Calculations on a (022̄1) slab of Sr₇MgAl₁₂O₂₄Se₂ (R3m, No. 160) with r²SCAN yield a surface energy per unit area of 1.34 J/m^2.
Calculations on manganese nickel rhodium phosphide (Mn₃Ni₂RhP₃) (Amm2, No. 38) with r²SCAN yield a K0 of 148 GPa.
Calculations on Pb3O2Br2 (C2/m) with r2SCAN+rVV10 yield a modulus of elasticity in shear of 13 GPa and a modulus of elasticity of 34 GPa.
Calculations on magnesium niobium nitride (MgNbN₂) (I4₁/amd, No. 141) with r²SCAN yield a magnetization M of 0.00 Bohr magnetons per atom.